First-principles data

[PBEsol] tetragonal AgTl3P2Se2 in P-4m2: elastic tensor component C44 = 23.81 GPa, isotropic Poisson ratio (VRH) = 0.350, polycrystalline P-wave velocity = 3.260 km s⁻¹, v_t (polycrystal) = 1.565 km s⁻¹, elastic Debye temperature θ_D = 173.0 K
[rVV10] monoclinic ordered SnPtS2Te0.5Se1.5 in Cm: G_Hill = 22.69 GPa, Young's modulus (Voigt–Reuss–Hill average) = 57.19 GPa, Γ-point frequency of the computational cell's topmost phonon branch = 282.5 cm⁻¹, ΔH_mix relative to SnPtS2Te2 (P2/m) and SnPtS2Se2 (P2/m) = 3.004 meV/atom, isotropic Poisson ratio (VRH) = 0.261